Relaxed structures from a DFT study of F on O's site next to Ta on Hf's site in HfZrO4 (Pc)

They can include metastable forms and reference structures, such as a clean host or a free molecule. Learned potentials proposed many of the starting structures, and made any amorphous part.

A periodic cell (FHf23O95TaZr24, charge +2), relaxed in HSE06:
144
Lattice="-5.2703 -10.0914 5.0721 -5.2277 5.0457 -10.1443 5.2845 -5.0457 -10.1443" pbc="T T T"
Zr -0.098 -1.172 -17.737
O -1.367 -4.861 -16.465
O -1.365 0.188 -16.47
O -0.678 -2.174 -15.944
Hf -2.422 -6.22 -15.2
Hf 0.222 -3.843 -15.23
Hf -2.419 -1.171 -15.215
O -3.796 -0.179 -13.951
O -1.154 0.179 -13.953
O -3.789 -5.224 -13.919
O -1.159 -4.831 -13.939
O -4.495 -7.913 -13.389
O -1.858 -7.214 -13.387
O -4.519 -2.87 -13.406
O 0.742 -2.866 -13.421
O -1.9 -2.176 -13.417
Zr -0.082 -6.18 -12.774
Zr -2.727 -8.912 -12.704
Zr -5.387 -6.235 -12.671
Zr 2.507 -3.855 -12.667
Zr -2.767 -3.841 -12.665
Zr -0.124 -1.192 -12.678
Zr -2.763 1.177 -12.666
O -3.985 -10.19 -11.395
O -1.344 -9.846 -11.379
O 1.191 -5.232 -11.409
O -1.473 -5.039 -11.377
O 3.852 -4.872 -11.395
O -4.01 -0.196 -11.402
O -1.379 0.166 -11.405
O -4.017 -5.251 -11.343
O -5.928 -7.24 -10.861
O -3.328 -2.877 -10.857
O 1.931 -2.86 -10.863
O -0.728 -2.252 -10.913
O -5.949 -2.189 -10.881
O -3.332 2.183 -10.867
O -3.216 -7.759 -10.824
F -0.657 -7.248 -10.813
Hf -2.414 -11.254 -10.134
Hf 0.27 -9.041 -10.092
Hf -5.074 -8.914 -10.112
Hf 2.827 -6.238 -10.132
Ta -2.53 -6.142 -10.089
Hf 0.218 -3.856 -10.12
Hf -5.09 -3.847 -10.131
Hf -2.436 -1.176 -10.146
Hf -5.061 1.168 -10.136
O -3.792 -10.255 -8.872
O -3.763 -5.244 -8.896
O 1.448 -5.23 -8.876
O -6.413 -4.888 -8.859
O -1.201 -4.903 -8.921
O 4.081 -4.872 -8.868
O -3.809 -0.19 -8.875
O -6.436 0.172 -8.868
O -1.181 0.174 -8.882
O -1.166 -9.924 -8.848
O -1.929 -7.207 -8.476
O 0.716 -7.916 -8.351
O -1.91 -12.274 -8.337
O -4.529 -7.906 -8.336
O -7.167 -7.238 -8.333
O 3.354 -7.223 -8.331
O -4.536 -2.889 -8.325
O 0.72 -2.871 -8.345
O -7.148 -2.195 -8.341
O -1.897 -2.181 -8.349
O -4.535 2.183 -8.339
Zr -0.143 -11.301 -7.566
Zr -2.763 -8.91 -7.595
Zr 2.502 -8.899 -7.58
Zr -5.424 -6.257 -7.562
Zr -0.127 -6.231 -7.605
Zr -8.025 -3.866 -7.591
Zr 2.497 -3.867 -7.595
Zr -2.757 -3.819 -7.565
Zr -5.393 -1.183 -7.59
Zr -0.13 -1.168 -7.599
Zr -2.77 1.184 -7.608
O -1.395 -4.872 -6.351
O -4.025 -10.281 -6.333
O 1.229 -10.274 -6.316
O -1.407 -9.916 -6.319
O -9.295 -5.23 -6.321
O -4.034 -5.22 -6.345
O 1.227 -5.232 -6.336
O -6.666 -4.868 -6.313
O -4.015 -0.169 -6.331
O -1.386 0.198 -6.334
O -0.736 -7.263 -5.853
O -0.715 -12.292 -5.783
O -3.351 -7.888 -5.824
O 1.911 -7.895 -5.796
O -5.982 -7.246 -5.787
O -8.594 -2.852 -5.782
O 1.925 -2.856 -5.796
O -3.34 -2.847 -5.792
O -5.962 -2.178 -5.775
O -0.718 -2.196 -5.812
O -3.34 2.224 -5.81
Hf 0.182 -13.969 -5.056
Hf -2.445 -11.266 -5.057
Hf -5.07 -8.927 -5.069
Hf 0.177 -8.918 -5.064
Hf -7.717 -6.231 -5.06
Hf -2.45 -6.218 -5.073
Hf -5.081 -3.873 -5.069
Hf 0.19 -3.863 -5.07
Hf -2.425 -1.164 -5.074
O -3.823 -10.269 -3.802
O -1.193 -9.917 -3.798
O -9.076 -5.227 -3.796
O -3.828 -5.214 -3.808
O -6.46 -4.859 -3.793
O -1.198 -4.865 -3.819
O -3.829 -0.181 -3.812
O -1.195 0.179 -3.803
O -1.912 -12.274 -3.257
O -4.543 -7.91 -3.273
O -7.174 -7.215 -3.254
O -1.913 -7.228 -3.287
O -4.558 -2.861 -3.255
O 0.7 -2.869 -3.267
O -1.929 -2.176 -3.271
Zr -2.776 -8.907 -2.526
Zr -5.405 -6.239 -2.536
Zr -0.155 -6.214 -2.545
Zr -2.776 -3.859 -2.532
Zr -0.159 -1.187 -2.524
O -4.035 -10.278 -1.255
O -1.406 -9.907 -1.251
O -4.003 -5.269 -1.255
O -1.404 -4.861 -1.263
O -3.341 -7.913 -0.717
O -5.967 -7.21 -0.713
O -3.4 -2.856 -0.725
O -0.743 -2.205 -0.726
Hf -2.455 -11.268 0.012
Hf -5.077 -8.911 0.009
Hf -2.434 -6.238 0.003
O -3.828 -10.27 1.273
O -3.829 -5.235 1.274
O -4.562 -7.917 1.817

A periodic cell (FHf23O95TaZr24, charge +1, net moment 1 μB), relaxed in HSE06:
144
Lattice="-5.2703 -10.0914 5.0721 -5.2277 5.0457 -10.1443 5.2845 -5.0457 -10.1443" pbc="T T T"
Zr -0.108 -1.182 -17.741
O -1.36 -4.855 -16.479
O -1.294 0.24 -16.446
O -0.673 -2.179 -15.938
Hf -2.4 -6.213 -15.221
Hf 0.217 -3.868 -15.21
Hf -2.386 -1.152 -15.211
O -3.798 -5.221 -13.958
O -1.169 -4.865 -13.951
O -3.779 -0.172 -13.947
O -1.153 0.19 -13.911
O -4.527 -7.9 -13.401
O -1.899 -7.216 -13.411
O -4.519 -2.869 -13.412
O 0.729 -2.882 -13.397
O -1.894 -2.175 -13.411
Zr -5.342 -6.163 -12.772
Zr -2.747 -8.896 -12.672
Zr -0.126 -6.227 -12.674
Zr -2.745 -3.85 -12.669
Zr 2.498 -3.866 -12.67
Zr -2.745 1.185 -12.666
Zr -0.13 -1.198 -12.65
O -3.99 -10.284 -11.375
O -1.378 -9.906 -11.406
O -4.032 -5.245 -11.412
O 1.24 -5.231 -11.399
O -1.391 -4.868 -11.403
O 3.869 -4.858 -11.39
O -4.013 -0.189 -11.4
O -1.387 0.177 -11.385
O -3.373 -7.906 -10.873
O -0.715 -7.248 -10.873
O -3.324 -2.866 -10.864
O 1.936 -2.853 -10.857
O -5.969 -2.223 -10.891
O -0.701 -2.199 -10.857
O -3.326 2.195 -10.868
F -5.921 -7.285 -10.831
Hf -2.405 -11.281 -10.137
Ta -4.959 -9.028 -10.067
Hf 0.2 -8.918 -10.14
Hf -2.433 -6.231 -10.144
Hf 2.822 -6.221 -10.134
Hf -5.059 -3.876 -10.138
Hf 0.2 -3.875 -10.134
Hf -2.432 -1.179 -10.13
Hf -5.054 1.174 -10.138
O -1.184 -9.912 -8.874
O -3.821 -5.245 -8.878
O 1.446 -5.224 -8.874
O -6.446 -4.871 -8.882
O -1.186 -4.871 -8.88
O 4.073 -4.861 -8.864
O -3.806 -0.179 -8.872
O -6.434 0.179 -8.879
O -1.176 0.176 -8.866
O -3.822 -10.313 -8.847
O -4.551 -7.953 -8.404
O -7.155 -7.219 -8.357
O -1.903 -12.272 -8.332
O 0.717 -7.911 -8.335
O -1.916 -7.227 -8.341
O 3.351 -7.212 -8.327
O -4.537 -2.872 -8.348
O 0.736 -2.866 -8.331
O -7.162 -2.172 -8.334
O -1.904 -2.181 -8.327
O -4.532 2.182 -8.336
Zr -0.136 -11.267 -7.592
Zr -2.751 -8.91 -7.588
Zr 2.493 -8.903 -7.603
Zr -5.405 -6.23 -7.598
Zr -0.133 -6.219 -7.605
Zr -2.77 -3.869 -7.604
Zr 2.501 -3.859 -7.604
Zr -8.023 -3.837 -7.578
Zr -5.388 -1.178 -7.603
Zr -0.141 -1.186 -7.594
Zr -2.765 1.184 -7.598
O -4.023 -10.272 -6.314
O 1.24 -10.261 -6.332
O -1.397 -9.904 -6.331
O -9.284 -5.225 -6.316
O -4.025 -5.228 -6.335
O 1.263 -5.215 -6.334
O -6.648 -4.871 -6.339
O -1.386 -4.855 -6.335
O -4.024 -0.183 -6.329
O -1.402 0.187 -6.321
O -0.703 -12.266 -5.772
O -3.347 -7.886 -5.82
O 1.93 -7.879 -5.794
O -5.97 -7.246 -5.812
O -0.709 -7.223 -5.806
O -8.593 -2.85 -5.787
O -3.333 -2.856 -5.799
O 1.967 -2.837 -5.792
O -5.968 -2.192 -5.801
O -0.693 -2.186 -5.784
O -3.331 2.189 -5.789
Hf 0.18 -13.959 -5.058
Hf -2.448 -11.266 -5.06
Hf -5.071 -8.917 -5.056
Hf 0.199 -8.883 -5.087
Hf -7.703 -6.219 -5.063
Hf -2.442 -6.212 -5.072
Hf -5.065 -3.867 -5.068
Hf 0.2 -3.868 -5.064
Hf -2.442 -1.177 -5.064
O -3.81 -10.265 -3.783
O -1.186 -9.883 -3.821
O -9.077 -5.216 -3.784
O -3.818 -5.221 -3.806
O -6.449 -4.863 -3.811
O -1.182 -4.863 -3.809
O -3.824 -0.184 -3.803
O -1.197 0.178 -3.791
O -4.54 -7.91 -3.262
O -7.171 -7.224 -3.268
O -1.924 -7.224 -3.274
O -4.552 -2.868 -3.265
O 0.721 -2.848 -3.277
O -1.922 -2.179 -3.257
O -1.894 -12.252 -3.232
Zr -2.779 -8.899 -2.511
Zr -5.407 -6.218 -2.539
Zr -0.152 -6.228 -2.533
Zr -2.78 -3.863 -2.526
Zr -0.167 -1.187 -2.509
O -1.417 -10.012 -1.262
O -4.036 -5.235 -1.258
O -1.408 -4.87 -1.26
O -4.062 -10.264 -1.235
O -3.347 -7.915 -0.707
O -5.975 -7.229 -0.725
O -3.356 -2.856 -0.719
O -0.73 -2.193 -0.718
Hf -5.108 -8.902 0.017
Hf -2.459 -6.219 0.005
Hf -2.551 -11.219 0.055
O -3.851 -10.252 1.289
O -3.836 -5.223 1.269
O -4.568 -7.906 1.82

A periodic cell (FHf23O95TaZr24, charge -2), relaxed in HSE06:
144
Lattice="-5.2703 -10.0914 5.0721 -5.2277 5.0457 -10.1443 5.2845 -5.0457 -10.1443" pbc="T T T"
Zr -0.1 -1.174 -17.738
O -1.368 -4.879 -16.515
O -1.301 0.18 -16.475
O -0.683 -2.207 -15.968
Hf -2.437 -6.205 -15.245
Hf 0.215 -3.875 -15.248
Hf -2.404 -1.185 -15.227
O -1.188 -4.864 -14.014
O -3.809 -0.191 -13.962
O -1.166 0.18 -13.951
O -3.792 -5.239 -13.936
O -1.909 -7.257 -13.469
O 0.733 -2.837 -13.512
O -4.557 -7.927 -13.399
O -4.553 -2.874 -13.39
O -1.902 -2.172 -13.417
Zr -2.768 -8.926 -12.674
Zr -0.244 -6.254 -12.72
Zr -2.752 -3.853 -12.666
Zr 2.469 -3.829 -12.709
Zr -0.115 -1.195 -12.673
Zr -2.771 1.183 -12.708
Zr -5.357 -6.201 -12.639
F 1.349 -5.497 -11.498
O -1.478 -5.011 -11.53
O -3.983 -10.291 -11.394
O -1.384 -9.913 -11.405
O -4.029 -5.203 -11.379
O 3.817 -4.871 -11.398
O -3.998 -0.183 -11.415
O -1.38 0.203 -11.422
O 1.697 -2.96 -11.009
O -0.744 -2.225 -10.952
O -3.313 -7.898 -10.893
O -0.684 -7.274 -10.897
O -3.333 -2.844 -10.867
O -5.951 -2.166 -10.857
O -3.307 2.175 -10.846
O -5.88 -7.181 -10.75
Hf -2.41 -6.212 -10.15
Hf -2.402 -1.157 -10.172
Hf -2.427 -11.271 -10.149
Hf -5.045 -8.913 -10.123
Hf 0.207 -8.927 -10.127
Hf 2.845 -6.245 -10.084
Hf -5.06 -3.852 -10.136
Hf -5.042 1.173 -10.147
Ta 0.255 -3.334 -9.587
O 1.39 -5.166 -8.96
O -3.784 -10.26 -8.86
O -1.167 -9.951 -8.883
O -3.809 -5.238 -8.873
O -6.434 -4.85 -8.85
O 4.078 -4.879 -8.88
O -1.192 -4.849 -8.906
O -3.803 -0.208 -8.881
O -6.434 0.183 -8.891
O -1.201 0.184 -8.895
O -1.795 -2.28 -8.453
O -1.926 -12.282 -8.338
O -4.537 -7.926 -8.301
O 0.725 -7.898 -8.335
O -7.175 -7.184 -8.25
O -1.887 -7.243 -8.34
O 3.339 -7.211 -8.303
O -4.511 -2.865 -8.326
O -7.165 -2.178 -8.33
O -4.541 2.16 -8.333
Zr 2.467 -8.907 -7.588
Zr -5.388 -6.239 -7.592
Zr -0.139 -6.184 -7.637
Zr -8.046 -3.863 -7.595
Zr -2.757 -3.89 -7.629
Zr 2.427 -3.866 -7.562
Zr -5.397 -1.184 -7.616
Zr -0.056 -1.223 -7.601
Zr -2.749 1.166 -7.62
Zr -0.195 -11.273 -7.542
Zr -2.737 -8.933 -7.544
O 0.433 -3.256 -7.502
O -4.042 -10.308 -6.283
O 1.228 -10.312 -6.317
O -1.34 -9.865 -6.349
O 1.307 -5.36 -6.326
O -9.301 -5.237 -6.325
O -4.023 -5.222 -6.33
O -1.405 -4.881 -6.343
O -6.664 -4.849 -6.317
O -4.018 -0.195 -6.342
O -1.388 0.189 -6.347
O 1.938 -7.965 -5.762
O -3.335 -7.897 -5.782
O -5.942 -7.217 -5.753
O -0.701 -7.223 -5.777
O -8.64 -2.847 -5.797
O -3.316 -2.85 -5.804
O -5.969 -2.19 -5.8
O -3.322 2.18 -5.816
O -0.863 -12.333 -5.719
O 2.036 -2.942 -5.568
O -0.699 -2.091 -5.599
Hf 0.207 -3.845 -5.157
Hf 0.155 -13.973 -5.069
Hf 0.139 -8.94 -5.062
Hf -7.693 -6.228 -5.071
Hf -2.431 -6.216 -5.067
Hf -5.066 -3.867 -5.07
Hf -5.062 -8.925 -5.049
Hf -2.444 -1.162 -5.049
Hf -2.669 -11.539 -4.806
O -1.197 -9.926 -3.772
O -9.08 -5.232 -3.801
O -3.823 -5.22 -3.805
O -6.452 -4.865 -3.804
O -1.194 -4.831 -3.834
O -3.862 -0.163 -3.79
O -1.209 0.201 -3.803
O -3.804 -10.165 -3.729
O -7.187 -7.215 -3.255
O -1.925 -7.189 -3.252
O -4.564 -2.879 -3.262
O -4.548 -7.889 -3.238
O 0.667 -2.891 -3.209
O -1.978 -2.137 -3.192
O -1.959 -12.174 -2.96
Zr -0.143 -6.202 -2.561
Zr -2.737 -8.887 -2.497
Zr -5.409 -6.227 -2.53
Zr -2.782 -3.858 -2.528
Zr -0.177 -1.191 -2.535
O -4.035 -5.239 -1.253
O -1.399 -4.853 -1.275
O -3.975 -10.297 -1.221
O -1.379 -9.869 -1.222
O -3.348 -7.898 -0.683
O -5.973 -7.24 -0.712
O -3.315 -2.907 -0.661
O -0.707 -2.179 -0.684
Hf -2.424 -11.264 0.032
Hf -5.081 -8.934 0.005
Hf -2.454 -6.205 0.008
O -3.843 -10.274 1.288
O -3.839 -5.232 1.291
O -4.595 -7.921 1.841

A periodic cell (FHf23O95TaZr24, charge +2), relaxed in DD-r2SCAN (20.5% exact exchange):
144
Lattice="-5.2573 -10.0683 5.0593 -5.2122 5.0342 -10.1186 5.2723 -5.0342 -10.1186" pbc="T T T"
Zr -0.094 -1.168 -17.692
O -1.352 -4.845 -16.421
O -1.349 0.193 -16.428
O -0.669 -2.164 -15.891
Hf -2.412 -6.203 -15.161
Hf 0.224 -3.837 -15.191
Hf -2.409 -1.165 -15.178
O -3.783 -5.217 -13.886
O -1.159 -4.813 -13.904
O -3.789 -0.185 -13.918
O -1.155 0.188 -13.921
O -4.511 -2.874 -13.36
O 0.736 -2.869 -13.377
O -1.899 -2.159 -13.374
O -4.49 -7.905 -13.345
O -1.859 -7.187 -13.342
Zr -2.717 -8.893 -12.673
Zr -0.079 -6.168 -12.739
Zr -5.369 -6.218 -12.64
Zr -2.753 -3.832 -12.633
Zr 2.505 -3.847 -12.637
Zr -0.119 -1.186 -12.647
Zr -2.75 1.174 -12.635
O -3.964 -10.172 -11.366
O -1.33 -9.817 -11.352
O 1.2 -5.224 -11.379
O 3.854 -4.856 -11.366
O -3.988 -0.198 -11.373
O -1.364 0.171 -11.376
O -3.994 -5.242 -11.316
O -1.456 -5.022 -11.344
O -0.721 -2.243 -10.875
O -3.204 -7.748 -10.786
O -5.906 -7.217 -10.821
F -0.655 -7.225 -10.772
O -3.312 -2.874 -10.816
O 1.931 -2.858 -10.823
O -5.927 -2.179 -10.84
O -3.317 2.175 -10.827
Hf -2.406 -11.226 -10.11
Hf 0.269 -9.019 -10.069
Hf -5.057 -8.894 -10.089
Hf 2.821 -6.219 -10.107
Ta -2.52 -6.127 -10.065
Hf 0.217 -3.851 -10.097
Hf -5.074 -3.839 -10.106
Hf -2.427 -1.17 -10.12
Hf -5.046 1.165 -10.11
O -3.787 -10.238 -8.853
O -3.759 -5.24 -8.876
O 1.438 -5.225 -8.856
O -1.204 -4.883 -8.898
O -3.805 -0.196 -8.855
O -1.182 0.182 -8.863
O -1.168 -9.894 -8.83
O -6.401 -4.868 -8.84
O 4.064 -4.852 -8.849
O -6.424 0.18 -8.847
O -1.925 -7.182 -8.445
O -1.91 -12.233 -8.306
O -4.52 -7.897 -8.306
O 0.709 -7.908 -8.321
O -7.153 -7.209 -8.302
O 3.339 -7.195 -8.301
O -4.53 -2.893 -8.293
O 0.71 -2.876 -8.315
O -7.135 -2.178 -8.308
O -1.898 -2.164 -8.317
O -4.529 2.167 -8.308
Zr -2.752 -8.891 -7.576
Zr 2.498 -8.88 -7.561
Zr -0.123 -6.215 -7.584
Zr -8.001 -3.859 -7.573
Zr 2.493 -3.859 -7.578
Zr -5.375 -1.178 -7.571
Zr -0.126 -1.164 -7.58
Zr -2.758 1.181 -7.59
Zr -0.139 -11.272 -7.549
Zr -5.404 -6.24 -7.545
Zr -2.746 -3.812 -7.547
O -4.004 -10.26 -6.317
O 1.236 -10.253 -6.299
O -1.393 -9.889 -6.303
O -9.26 -5.221 -6.305
O -4.012 -5.211 -6.329
O 1.234 -5.222 -6.319
O -6.637 -4.852 -6.298
O -1.381 -4.857 -6.333
O -3.995 -0.172 -6.315
O -1.372 0.202 -6.318
O -0.708 -12.259 -5.757
O -3.337 -7.873 -5.797
O 1.911 -7.879 -5.769
O -5.96 -7.224 -5.761
O -0.729 -7.242 -5.824
O 1.925 -2.852 -5.769
O -8.565 -2.849 -5.754
O -3.326 -2.844 -5.764
O -0.711 -2.186 -5.785
O -3.326 2.215 -5.783
O -5.94 -2.168 -5.746
Hf -5.056 -8.907 -5.057
Hf 0.179 -8.899 -5.051
Hf -2.442 -6.201 -5.06
Hf -5.066 -3.866 -5.056
Hf 0.19 -3.855 -5.057
Hf -2.418 -1.158 -5.062
Hf 0.182 -13.939 -5.045
Hf -2.438 -11.238 -5.046
Hf -7.694 -6.213 -5.049
O -3.818 -10.253 -3.796
O -1.196 -9.886 -3.792
O -9.059 -5.222 -3.79
O -3.823 -5.209 -3.801
O -6.448 -4.841 -3.788
O -1.201 -4.845 -3.811
O -3.823 -0.186 -3.806
O -1.197 0.187 -3.796
O -4.537 -7.902 -3.255
O -1.914 -7.2 -3.268
O -1.931 -2.159 -3.253
O -1.915 -12.233 -3.238
O -7.162 -7.186 -3.236
O -4.554 -2.867 -3.235
O 0.693 -2.873 -3.249
Zr -2.766 -8.887 -2.521
Zr -5.388 -6.222 -2.53
Zr -0.152 -6.198 -2.538
Zr -2.766 -3.851 -2.526
Zr -0.156 -1.182 -2.519
O -4.015 -10.257 -1.252
O -3.985 -5.257 -1.251
O -1.393 -4.845 -1.258
O -1.393 -9.879 -1.248
O -3.328 -7.897 -0.703
O -5.947 -7.189 -0.699
O -3.391 -2.849 -0.712
O -0.738 -2.195 -0.713
Hf -2.448 -11.239 0.011
Hf -5.064 -8.892 0.008
Hf -2.428 -6.221 0.004
O -3.825 -10.253 1.266
O -3.827 -5.23 1.268
O -4.557 -7.909 1.822

A periodic cell (FHf23O95TaZr24, charge +1, net moment 1 μB), relaxed in DD-r2SCAN (20.5% exact exchange):
144
Lattice="-5.2573 -10.0683 5.0593 -5.2122 5.0342 -10.1186 5.2723 -5.0342 -10.1186" pbc="T T T"
Zr -0.102 -1.179 -17.697
O -1.344 -4.842 -16.437
O -1.281 0.241 -16.406
O -0.664 -2.172 -15.885
Hf -2.391 -6.199 -15.183
Hf 0.22 -3.864 -15.172
Hf -2.377 -1.151 -15.173
O -3.791 -5.218 -13.926
O -1.17 -4.848 -13.918
O -3.774 -0.181 -13.914
O -1.153 0.189 -13.88
O -4.521 -7.896 -13.355
O -1.899 -7.19 -13.367
O -4.512 -2.877 -13.367
O 0.723 -2.887 -13.353
O -1.894 -2.162 -13.366
Zr -5.326 -6.153 -12.737
Zr -2.736 -8.879 -12.641
Zr -0.121 -6.214 -12.643
Zr 2.496 -3.861 -12.639
Zr -2.734 -3.846 -12.638
Zr -0.126 -1.197 -12.617
Zr -2.733 1.178 -12.635
O -1.365 -9.882 -11.375
O -4.01 -5.239 -11.383
O 1.249 -5.225 -11.37
O -1.376 -4.855 -11.374
O 3.871 -4.845 -11.361
O -3.991 -0.194 -11.371
O -1.372 0.178 -11.356
O -3.971 -10.265 -11.347
O -5.947 -2.216 -10.851
O -3.359 -7.889 -10.836
F -5.903 -7.261 -10.795
O -0.706 -7.229 -10.833
O -3.309 -2.866 -10.823
O 1.937 -2.853 -10.816
O -0.693 -2.192 -10.816
O -3.311 2.184 -10.829
Hf -2.397 -11.255 -10.111
Hf 0.202 -8.902 -10.114
Hf -2.424 -6.215 -10.118
Hf 2.818 -6.207 -10.11
Hf -5.044 -3.871 -10.113
Hf 0.202 -3.871 -10.109
Hf -2.424 -1.176 -10.105
Hf -5.038 1.167 -10.113
Ta -4.948 -9.006 -10.044
O -1.185 -9.884 -8.854
O -3.816 -5.242 -8.859
O 1.437 -5.223 -8.855
O -6.433 -4.855 -8.861
O -1.188 -4.854 -8.86
O -3.802 -0.187 -8.853
O -6.422 0.184 -8.859
O -3.814 -10.294 -8.829
O 4.057 -4.845 -8.846
O -1.178 0.181 -8.847
O -4.544 -7.945 -8.372
O -1.903 -12.234 -8.299
O 0.71 -7.906 -8.302
O -7.138 -7.198 -8.33
O -1.917 -7.201 -8.31
O 3.336 -7.187 -8.296
O -4.53 -2.878 -8.316
O 0.727 -2.873 -8.3
O -7.148 -2.159 -8.303
O -1.906 -2.167 -8.295
O -4.526 2.164 -8.305
Zr -0.131 -11.243 -7.573
Zr -2.74 -8.893 -7.569
Zr 2.49 -8.886 -7.585
Zr -5.385 -6.216 -7.578
Zr -0.13 -6.206 -7.586
Zr -2.759 -3.862 -7.586
Zr 2.497 -3.855 -7.586
Zr -7.998 -3.833 -7.56
Zr -5.37 -1.176 -7.584
Zr -0.138 -1.183 -7.576
Zr -2.755 1.177 -7.58
O -4.002 -10.254 -6.299
O 1.247 -10.244 -6.315
O -1.382 -9.88 -6.313
O -9.249 -5.22 -6.301
O -4.004 -5.221 -6.318
O 1.269 -5.21 -6.318
O -6.621 -4.858 -6.321
O -1.373 -4.842 -6.318
O -4.003 -0.188 -6.312
O -1.388 0.188 -6.305
O -3.333 -7.873 -5.793
O 1.93 -7.868 -5.766
O -5.95 -7.228 -5.784
O -0.703 -7.206 -5.778
O -8.565 -2.85 -5.759
O -3.319 -2.855 -5.771
O 1.967 -2.838 -5.764
O -5.946 -2.185 -5.774
O -0.686 -2.179 -5.757
O -3.317 2.178 -5.761
O -0.695 -12.236 -5.743
Hf 0.199 -8.868 -5.074
Hf -7.681 -6.205 -5.051
Hf -2.434 -6.198 -5.059
Hf -5.051 -3.862 -5.056
Hf 0.2 -3.863 -5.052
Hf -2.434 -1.174 -5.052
Hf 0.181 -13.932 -5.047
Hf -2.44 -11.24 -5.047
Hf -5.056 -8.901 -5.044
O -3.806 -10.251 -3.777
O -1.189 -9.856 -3.812
O -9.059 -5.213 -3.779
O -3.814 -5.219 -3.799
O -6.438 -4.846 -3.803
O -1.185 -4.846 -3.802
O -3.819 -0.193 -3.796
O -1.2 0.183 -3.785
O -1.925 -7.198 -3.256
O 0.714 -2.856 -3.258
O -1.896 -12.216 -3.213
O -4.535 -7.905 -3.244
O -7.159 -7.198 -3.249
O -4.546 -2.875 -3.246
O -1.924 -2.165 -3.239
Zr -2.768 -8.882 -2.505
Zr -5.39 -6.205 -2.533
Zr -0.149 -6.215 -2.527
Zr -2.77 -3.857 -2.52
Zr -0.163 -1.185 -2.504
O -1.403 -9.985 -1.257
O -4.016 -5.229 -1.255
O -1.395 -4.857 -1.256
O -4.041 -10.246 -1.233
O -3.333 -7.903 -0.692
O -5.955 -7.21 -0.71
O -3.342 -2.856 -0.704
O -0.723 -2.186 -0.704
Hf -5.093 -8.887 0.016
Hf -2.452 -6.204 0.005
Hf -2.541 -11.195 0.052
O -3.846 -10.24 1.282
O -3.833 -5.221 1.263
O -4.563 -7.903 1.826
